compound	symmetry	case	theory	remark	result
anatase TiO₂	#141	Ni on the Ti site, charge +2, spin 1, about C2 symmetry, nucleus: O with 3 Ti at 1.91 to 2.00 Å, 2.72 Å from the atom with the most spin, mean of 2 alike	r2SCAN on HSE06 geometries	a lower, rearranged state exists; in a test radical the isotropic part was over 25% off the all-electron value	isotropic ¹⁷O hyperfine coupling a -4.96 MHz; axial ¹⁷O hyperfine coupling b (A∥ = a + 2b) -3.94 MHz
monoclinic HfO₂	-	S-Ti pair (S_O–Ti_Hf), charge +1, spin 1/2, on the O site with 3 Hf at a mean 2.08 Å, about C1 symmetry, nucleus: O with 2 Hf at 2.06 to 2.09 Å, 1 Ti at 2.19 Å and 1 S at 2.27 Å, 2.27 Å from the atom with the most spin	DD-PBE0 on HSE06 geometries	this charge is never the stable one	isotropic ¹⁷O hyperfine coupling a -60.3 MHz; axial ¹⁷O hyperfine coupling b (A∥ = a + 2b) -51.4 MHz; quadrupole coupling eQVzz/h of ¹⁷O -3.96 MHz; net spin on the atom (in its Voronoi cell) 0.309 electrons
cubic HfC	#225	pure shear stress on the (001) plane in the [110] direction	r2SCAN	-	true shear stress (at 21% shear strain) 31.1 GPa; true shear stress (at 24.5% shear strain) 32.5 GPa; true shear stress (at 28% shear strain) 32.3 GPa; true shear stress (at 31.5% shear strain) 30.9 GPa
rutile SnO₂(110) bearing terminal and bridging OH at 4.7 and 4.7 nm⁻² respectively	-	Ti atom (in Cl3Ti; bonded to 3 Cl, and to 2 O of the surface) of the adsorbed product of the step O-H* + TiCl4 → O-TiCl3* + HCl, areal coverage of 0.78 per square nanometer	HSE06 ΔSCF on r2SCAN+rVV10 geometries	its lab check passed, but had no case like this; its calibration, in a metal, may not carry over; the product may have lower forms; less sure for a transition metal in a compound	core-level Ti 2p3/2 binding energy (from the vacuum level of the adsorbate-free surface, calibrated to one measured line) 462.89 eV